First-principles data

We ran PBEsol on In2Al5As4Sb3 [R3m] and found that its stiffness matrix element C44 is 25.68 GPa, its isotropic Poisson ratio (VRH) is 0.284, its theoretical Vickers hardness (Hv, empirical model) is 4.355 GPa, its aggregate compressional wave velocity VP is 4.593 km/s, its speed of sound (shear waves, polycrystal) is 2.521 km/s and its elastic-constant Debye temperature TD is 279.2 K.
When BaSrCl4 [R-3m] is calculated with SevenNet-l3i5 (machine-learned potential), the stiffness matrix element C44 is 14.02 GPa, the isotropic Poisson ratio (VRH) is 0.357, the aggregate compressional wave velocity VP is 3.676 km/s, the speed of sound (shear waves, polycrystal) is 1.734 km/s and the elastic-constant Debye temperature TD is 183.9 K.
We ran PBEsol on HfPtSi [F-43m] and found that its stiffness matrix element C44 is 86.70 GPa, its isotropic Poisson ratio (VRH) is 0.322, its aggregate compressional wave velocity VP is 4.739 km/s, its speed of sound (shear waves, polycrystal) is 2.426 km/s and its elastic-constant Debye temperature TD is 306.9 K.
When RbAgTe [P-6m2] is calculated with PET-OMAD-S (machine-learned potential), the stiffness matrix element C44 is 9.28 GPa, the isotropic Poisson ratio (VRH) is 0.263, the aggregate compressional wave velocity VP is 2.879 km/s, the speed of sound (shear waves, polycrystal) is 1.632 km/s and the elastic-constant Debye temperature TD is 167.3 K.
We ran PET-OMat-S (machine-learned potential) on Ag2AuIn [P4/mmm] and found that its stiffness matrix element C44 is 20.78 GPa and its isotropic Poisson ratio (VRH) is 0.411.
When BaMg2AsBi [P3m1] is calculated with PET-MAD-S 1.6 (machine-learned potential), the stiffness matrix element C44 is 32.19 GPa, the isotropic Poisson ratio (VRH) is 0.227, the aggregate compressional wave velocity VP is 3.836 km/s, the speed of sound (shear waves, polycrystal) is 2.281 km/s and the elastic-constant Debye temperature TD is 240.4 K.
We ran MACE-MPA-0+D3(BJ) (machine-learned potential) on Hf2TiSnC4 [P3m1] and found that its stiffness matrix element C44 is 44.12 GPa, its isotropic Poisson ratio (VRH) is 0.373, its aggregate compressional wave velocity VP is 4.772 km/s, its speed of sound (shear waves, polycrystal) is 2.146 km/s and its elastic-constant Debye temperature TD is 293.9 K.
When Cs2MgI4 [I4/mmm] is calculated with PBEsol, the stiffness matrix element C44 is 1.91 GPa, the max. Γ phonon freq. (computed cell) is 190.5 cm^-1, the isotropic Poisson ratio (VRH) is 0.337, the aggregate compressional wave velocity VP is 2.169 km/s, the speed of sound (shear waves, polycrystal) is 1.075 km/s and the elastic-constant Debye temperature TD is 101.3 K.
When B7P3As2Sb2 [R3m] is calculated with PBEsol, the stiffness matrix element C44 is 107.4 GPa, the isotropic Poisson ratio (VRH) is 0.161, the theoretical Vickers hardness (Hv, empirical model) is 18.12 GPa, the aggregate compressional wave velocity VP is 7.856 km/s, the speed of sound (shear waves, polycrystal) is 4.995 km/s and the elastic-constant Debye temperature TD is 680.7 K.
We ran PET-OMat-S (machine-learned potential) on TlGeI3 [R-3] and found that its stiffness matrix element C44 is 5.31 GPa, its isotropic Poisson ratio (VRH) is 0.271, its aggregate compressional wave velocity VP is 1.408 km/s, its speed of sound (shear waves, polycrystal) is 0.789 km/s and its elastic-constant Debye temperature TD is 73.84 K.
When BaAl2AuZn [I4mm] is calculated with PET-MAD-S 1.6 (machine-learned potential), the stiffness matrix element C44 is 43.21 GPa, the isotropic Poisson ratio (VRH) is 0.272, the aggregate compressional wave velocity VP is 3.896 km/s, the speed of sound (shear waves, polycrystal) is 2.180 km/s and the elastic-constant Debye temperature TD is 255.8 K.
When Hg2Cd3S4Se [R3m] is calculated with PBEsol, the stiffness matrix element C44 is 14.07 GPa, the isotropic Poisson ratio (VRH) is 0.374, the aggregate compressional wave velocity VP is 3.617 km/s, the speed of sound (shear waves, polycrystal) is 1.624 km/s and the elastic-constant Debye temperature TD is 185.0 K.